First-principles data

Crystal	Symmetry	Case	Functional	Remark	Result
calcium manganese bismuth oxide Ca₂MnBiO₆	C2/m, monoclinic	(010)-oriented surface, 8.3 Å film	DFT (LDA)	not the ground state	mean density of states in a window of roughly ±0.2 eV centred on EF 0.216 states/eV per atom; spin polarization near the Fermi level 92.22 %; largest local magnetic moment (spin contribution) 3.055 μB
Cs₂VCl₄Br₂	I4/mmm, tetragonal	-	DFT-PBEsol	-	mean density of states in a window of roughly ±0.2 eV centred on EF 0.804 states/eV per atom; spin polarization near the Fermi level 100 %; Hill shear modulus 5.78 GPa; VRH Young's modulus 14.86 GPa; C11 22.72 GPa; C12 6.00 GPa